Calculations on an In atom (with a share of the trapped electrons; neighbours O at 2.08, 2.12 and 2.17 Å; nearest metal Ga at 2.51 Å; 5.37 Å from the defect) at an O vacancy holding one H (charge -1; as H on metal; the missing O was bonded to 3 Ga; nearest metals Ga at 1.6 Å, Ga at 2.1 Å, Ga at 2.9 Å, In at 3.1 Å and In at 3.4 Å) in indium gallium oxide (amorphous, 1 In per 2 Ga) with r2SCAN ΔSCF (remark: not checked against measurements; a learned potential made the glass; metals trap two of the electrons, and in HSE06 such forms are almost never as stable as charge +1; includes a lasting rearrangement of the glass; without the cell's charged background, about 0.2 eV higher per unit of positive charge) yield an In 3d binding energy relative to the average for indium in the defect-free film of -0.11 eV. Calculations on an In atom (neighbours O at 2.05, 2.11, 2.11, 2.11 and 2.25 Å; nearest metal Ga at 2.97 Å; 2.6 Å from the defect) at interstitial H (charge +1; as a hydroxyl; nearest metals Ga at 2.5 Å, In at 2.6 Å, Ga at 2.6 Å, In at 2.6 Å and Ga at 2.7 Å) in indium gallium oxide (amorphous, 1 In per 5 Ga) with LAK ΔSCF on r2SCAN geometries (remark: not checked against measurements; a learned potential made the glass; without the cell's charged background, about 0.2 eV higher per unit of positive charge) yield an In 3d binding energy relative to the average for indium in the defect-free film of -0.17 eV. With HSE06 ΔSCF on r2SCAN geometries, we obtain for an In atom (with a share of the trapped electrons; neighbours O at 2.12, 2.15, 2.17 and 2.33 Å; nearest metal In at 2.86 Å; 2.04 Å from the defect) at an O vacancy (charge 0; the missing O was bonded to 3 In and 1 Zn; nearest metals In at 1.8 Å, In at 2.0 Å, Zn at 2.5 Å, In at 2.7 Å and In at 3.5 Å) in indium zinc oxide (amorphous, 1 In per 3 Zn) (remark: not checked against measurements; a learned potential made the glass; it may ionize in a larger cell) an In 3d binding energy relative to the average for indium in the defect-free film of -0.29 eV. With r2SCAN ΔSCF, we obtain for an In atom (with a share of the trapped electrons; neighbours O at 2.19, 2.32, 2.33 and 2.62 Å; nearest metal In at 2.94 Å; 1.34 Å from the defect) at an O vacancy (charge 0; the missing O was bonded to 2 In and 1 Ga; nearest metals In at 1.3 Å, In at 1.9 Å, Ga at 2.6 Å, Zn at 3.1 Å and In at 3.9 Å) in amorphous In-Ga-Zn oxide (In:Ga:Zn = 4:1:1) (remark: not checked against measurements; a learned potential made the glass) an In 3d binding energy relative to the average for indium in the defect-free film of 0.08 eV. Calculations on an In atom (bonded to 5 O at 2.03 to 2.15 Å; 2.8 Å from the defect's centre; 4.7 Å into the amorphous InGaZnO4 from the interface) at interstitial H (charge +1; 5.8 Å into the amorphous InGaZnO4 from the interface) in a stack of amorphous HfO2/amorphous InGaZnO4 heterostructure with HSE06 ΔSCF (remark: atoms' shifts narrowly missed their lab check; one small model of the interface) yield an In 3d core-level shift relative to the same atom in the defect-free structure of 0.69 eV. With LAK ΔSCF on r2SCAN geometries, we obtain for a metal with a share of the trapped electrons at an O vacancy holding one H (charge -1; with two electrons trapped on metals) in indium zinc oxide (amorphous, 2 In per 1 Zn) (remark: not checked against measurements; a learned potential made the glass; without the cell's charged background, about 0.2 eV higher per unit of positive charge; most sites may ionize in a larger cell; some sites aren't minima in HSE06; some sites include a lasting rearrangement of the glass; most sites are probably less stable than at charge +1) an average In 3d binding energy shift for 32 sites occupied by In, with respect to the In average in the defect-free film of -0.34 eV, a minimum In 3d core-level shift (CLS) across 32 In sites, referenced to the mean In binding energy in the defect-free film of -0.78 eV, a XPS binding-energy shift of In 3d from the indium average in the defect-free film (highest value among 32 sites where the probed atom is In) of 0.09 eV, a mean In 3d binding energy of the 5 sites bound to 3 O minus that of all In atoms in the defect-free film of -0.40 eV, a mean core-level binding-energy shift ΔEB of In 3d (8 sites bonded to 3 O and 1 H, zero at the In average of the defect-free film) of -0.22 eV and a mean In 3d binding energy of the 16 sites bound to 4 O minus that of all In atoms in the defect-free film of -0.33 eV. Calculations on an In atom (bonded to 5 O at 2.06 to 2.25 Å; 2.8 Å from the defect's centre; 0.3 Å into the amorphous SiO2 from the interface) at a Ga vacancy with added H (charge +2; spin moment 2 μB; 2.2 Å into the amorphous InGaZnO4 from the interface) in a stack of a-SiO2/a-InGaZnO4 stack (model 2) with HSE06 ΔSCF (remark: atoms' shifts narrowly missed their lab check; one small model of the interface; the mean of any spin-split line; includes a wider rearrangement of the stack; atoms move off their sites; includes this model's interface dipole) yield an In 3d XPS peak shift toward higher binding energy from the average position inside the amorphous InGaZnO4 before the defect is introduced of 2.21 eV. Calculations on an In atom (neighbours O at 2.09, 2.15, 2.21, 2.24, 2.26 and 2.45 Å; nearest metal In at 3.15 Å; 2.52 Å from the defect) at an O vacancy (charge +2; the missing O was bonded to 3 In; nearest metals In at 2.3 Å, In at 2.5 Å, In at 3.2 Å, In at 3.6 Å and In at 3.7 Å) in indium zinc oxide (amorphous, 5 In per 1 Zn) with HSE06 ΔSCF on r2SCAN geometries (remark: not checked against measurements; a learned potential made the glass; includes a lasting rearrangement of the glass; without the cell's charged background, about 0.2 eV higher per unit of positive charge) yield an In 3d binding energy relative to the average for indium in the defect-free film of 0.32 eV. With LAK ΔSCF on r2SCAN geometries, we obtain for an In atom (with a share of the trapped electrons; neighbours O at 2.03, 2.10 and 2.21 Å; nearest metal In at 2.71 Å; 3.85 Å from the defect) at interstitial H (charge -1; as a hydroxyl; nearest metals Zn at 2.4 Å, Zn at 2.7 Å, In at 2.7 Å, In at 2.9 Å and In at 2.9 Å) in amorphous In-Ga-Zn oxide (In:Ga:Zn = 3:1:1) (remark: not checked against measurements; a learned potential made the glass; metals trap two of the electrons, and in HSE06 such forms are almost never as stable as charge +1; includes a lasting rearrangement of the glass; without the cell's charged background, about 0.2 eV higher per unit of positive charge) an In 3d binding energy relative to the average for indium in the defect-free film of -0.31 eV. Calculations on an In atom (with a share of the trapped electrons; neighbours O at 2.12, 2.22, 2.30 and 2.40 Å; nearest metal Ga at 2.75 Å; 1.8 Å from the defect) at an O vacancy (charge 0; the missing O was bonded to 1 In, 1 Ga and 1 Zn; nearest metals In at 1.8 Å, Ga at 2.0 Å, Zn at 2.2 Å, In at 3.3 Å and In at 3.5 Å) in amorphous 2:3:1 indium-gallium-zinc oxide with HSE06 ΔSCF on r2SCAN geometries (remark: not checked against measurements; a learned potential made the glass; includes a lasting rearrangement of the glass) yield an In 3d binding energy relative to the average for indium in the defect-free film of 0.05 eV. With HSE06 ΔSCF on r2SCAN geometries, we obtain for a metal with a share of the trapped electrons at an O vacancy holding one H (charge -1; with two electrons trapped on metals) in amorphous 4:2:3 indium-gallium-zinc oxide (remark: not checked against measurements; a learned potential made the glass; without the cell's charged background, about 0.2 eV higher per unit of positive charge; most sites may ionize in a larger cell; some sites include a lasting rearrangement of the glass; most sites are probably less stable than at charge +1) a mean In 3d binding energy of the 9 sites bound to 3 O minus that of all In atoms in the defect-free film of -0.46 eV, a mean In 3d binding energy of the 10 sites bound to 4 O minus that of all In atoms in the defect-free film of -0.46 eV and a mean In 3d binding energy of the 5 sites bound to 5 O minus that of all In atoms in the defect-free film of -0.61 eV. Calculations on an In atom (with a share of the trapped electrons; neighbours O at 2.14, 2.23, 2.35 and 2.62 Å; nearest metal Zn at 2.90 Å; 4.02 Å from the defect) at interstitial H (charge -1; as a hydroxyl; nearest metals Zn at 2.4 Å, Ga at 2.5 Å, In at 2.6 Å, Zn at 2.7 Å and Zn at 2.7 Å) in amorphous 1:4:1 indium-gallium-zinc oxide with r2SCAN ΔSCF (remark: not checked against measurements; a learned potential made the glass; it may ionize in a larger cell; metals trap two of the electrons, and in HSE06 such forms are almost never as stable as charge +1; without the cell's charged background, about 0.2 eV higher per unit of positive charge) yield an In 3d binding energy relative to the average for indium in the defect-free film of -0.84 eV. Calculations on an In atom (neighbours O at 2.10, 2.11, 2.12, 2.15 and 2.17 Å; nearest metal Zn at 3.09 Å; 2.48 Å from the defect) at an O vacancy (charge +2; the missing O was bonded to 3 In and 1 Zn; nearest metals In at 2.0 Å, Zn at 2.2 Å, In at 2.4 Å, In at 2.5 Å and In at 3.5 Å) in indium zinc oxide (amorphous, 1 In per 1 Zn) with HSE06 ΔSCF on r2SCAN geometries (remark: not checked against measurements; a learned potential made the glass; without the cell's charged background, about 0.2 eV higher per unit of positive charge) yield an In 3d binding energy relative to the average for indium in the defect-free film of 0.51 eV. With r2SCAN ΔSCF, we obtain for an In atom (neighbours O at 2.11, 2.14, 2.20, 2.21 and 2.39 Å; H at 1.85 Å; nearest metal Ga at 3.23 Å; 1.85 Å from the defect) at an O vacancy holding two H (charge 0; as two H on metals; the missing O was bonded to 3 In and 1 Ga; nearest metals Ga at 2.1 Å, In at 2.2 Å, In at 2.2 Å, In at 2.3 Å and In at 3.6 Å) in amorphous In-Ga oxide (In:Ga = 3:1) (remark: not checked against measurements; a learned potential made the glass) an In 3d binding energy relative to the average for indium in the defect-free film of -0.35 eV. With LAK ΔSCF on r2SCAN geometries, we obtain for an In atom (with a share of the trapped electrons; neighbours O at 2.06, 2.21 and 2.33 Å; nearest metal Ga at 2.70 Å; 2.45 Å from the defect) at interstitial H (charge -1; as a hydroxyl; nearest metals Zn at 2.3 Å, Zn at 2.4 Å, In at 2.4 Å, Zn at 2.5 Å and Ga at 3.3 Å) in amorphous In-Ga-Zn oxide (In:Ga:Zn = 2:1:2) (remark: not checked against measurements; a learned potential made the glass; it may ionize in a larger cell; metals trap two of the electrons, and in HSE06 such forms are almost never as stable as charge +1; without the cell's charged background, about 0.2 eV higher per unit of positive charge) an In 3d binding energy relative to the average for indium in the defect-free film of -0.53 eV.